Simulation summary

formula & symmetry & case & functional & result & measured \\
\hline
SrRbCl3 & R-3 & - & r2SCAN+rVV10 & crystal density 2.63 g/cm^3; energy relative to competing phases 61 meV per atom; cohesive energy of the solid 3.97 eV atom⁻¹ & - \\
CaLaN2H & P63mc & - & DFT-PBEsol & crystal density 4.95 g/cm^3 & - \\
MgCu2-type BaRh$_2$ & - & - & r2SCAN+rVV10 & crystal density 9.55 g/cm^3; energy relative to competing phases -4 meV per atom; cohesive energy of the solid 4.78 eV atom⁻¹; DOS(E$_F$) 0.80 per eV per atom & - \\
Ir-Pt-Be compound IrPtBe$_2$ & Fm-3m & - & DFT (r2SCAN) & crystal density 15.33 g/cm^3; energy relative to competing phases -14 meV per atom; cohesive energy of the solid 5.84 eV atom⁻¹; DOS(E$_F$) 0.18 per eV per atom & - \\
lead indium tantalate & R3 & - & DFT (r2SCAN) & crystal density 9.65 g/cm^3; energy relative to competing phases 33 meV per atom; cohesive energy of the solid 5.38 eV atom⁻¹ & - \\
niobium tungsten boride (NbW$_2$B$_4$) & Immm & - & DFT (r2SCAN) & crystal density 12.14 g/cm^3; energy relative to competing phases 7 meV per atom; cohesive energy of the solid 7.25 eV atom⁻¹; DOS(E$_F$) 0.30 per eV per atom & - \\
Na$_2$Ca$_2$LuSbF$_{12}$ & P3 & ISPIN = 1 & DFT (r2SCAN) & crystal density 4.91 g/cm^3; cohesive energy of the solid 4.92 eV atom⁻¹ & - \\
CaHBr & P4/nmm & - & r2SCAN+rVV10 & crystal density 3.47 g/cm^3; energy relative to competing phases -44 meV per atom; cohesive energy of the solid 3.56 eV atom⁻¹ & density 3.38 g/cm³ (PbClF type, 298 K) \\